Computed values

1. trigonal HfSi2CGe2 (space group P3m1): DFT-PBE calculated band gap 0.0 eV
2. Ge2N2O (space group Cc), +1% uniaxial strain along [010], other dimensions held: DFT-PBEsol hole mass (harmonic mean over directions) 1.797 m_e
3. aluminum nitride, uniaxial [11-20] strain of -2.4%, laterally clamped: PBE+D3(BJ) hole mass (harmonic mean over directions) 0.700 m_e, energy relative to the unstrained cell 7.155 meV/atom, uniaxial stress, positive in tension -9.389 GPa
4. wurtzite-derived magnesium germanium nitride, under biaxial strain of +1% in the (100) plane: optB88-vdW volume 12 Å³/atom
5. monoclinic ordered WS0.75Se1.25 (space group Cm): GFN1-xTB (tight binding) calculated band gap 1.5 eV
6. cubic BaCaTiZrO6 (space group F-43m): TPSS (remark: doubtful) hole mass (harmonic mean over directions) 1.234 m_e
7. monoclinic Mg4Zn3O7 (space group C2/m), C2/m site ordering, fraction of unlike pairs = 52%: rigid-ion Morse (force field) bulk modulus 177 GPa
8. rhombohedral ordered Hf0.4Zr0.6O2 (space group R-3m), 10 GPa: SevenNet-0+D3(BJ) (machine-learned potential) volume 11 Å³/atom